phosphorus substituting for silicon with added hydrogen close to the interface between SiO2 and Si(001), 3.7 Å into the Si from interface 1 by HISS (remark: one site in one model; the same calculation in HSE06 missed its lab check) => ε(+2/0) − E_VBM, Si 0.39 eV